Simulation summary

ordered InI0.5Br0.5 [Amm2, #38] by r2SCAN+rVV10 => volume per atom 34 Å³/atom
Al5PdNiLa [Imm2, #44] by DFT-PBEsol => magnetic moment 0.0 μB/atom
CdAgLaP2 [P3m1, #156], gap: HSE06, wavelength: 589, thickness: 500 by r2SCAN+rVV10 with independent particles and HSE06's gap, where absorption reaches 1 per μm (remark: by direct transitions alone, 0.50 eV above the indirect gap) => photon energy at which the absorption coefficient reaches 1 μm⁻¹ 1.65 eV
Ru2LaSi2 [I4/mmm, #139] by r2SCAN+rVV10 => E_f -0.9 eV per atom
TlPd3NaSe2 [R-3m, #166] by PET-OMAD, Reuss's bound at 300 K (on a structure that the potential relaxed and DFT didn't) => Reuss bulk modulus at 300 K from a machine-learning interatomic potential 24 GPa
ScGe2F7 [C2, #5] by DFT-HSE06 => theoretical VBM–CBM gap 5.7 eV
Zn2Te [Fm-3m, #225] by r2SCAN+rVV10 => mass per unit volume 5.79 g/cc, decomposition energy (negative if stable) 610 meV per atom, cohesive energy per atom 1.70 eV per atom, D(E_F) 0.28 per eV per atom
TcZr5 [C2/m, #12] by DFT-r2SCAN => volume per atom 21 Å³/atom
W2KO6 [Fd-3m, #227] by DFT-r2SCAN => maximum atomic magnetic moment μ_max 0.23 μ_B, magnetization 0.09 T, spin polarization ratio at the Fermi energy (absolute value) 100 %, energy of the lowest non-ferromagnetic order relative to the ferromagnetic state 26 meV per magnetic atom
niobium oxynitride [I4_1md, #109] by DFT-r2SCAN => mass per unit volume 5.17 g/cc, decomposition energy (negative if stable) 87 meV per atom, cohesive energy per atom 6.59 eV per atom
GaOF [Pna2_1, #33] by r2SCAN+D4 => magnetic moment 0.0 μB/atom
HgBa2Br6 [P31m, #157] by r2SCAN+rVV10 => volume per atom 34 Å³/atom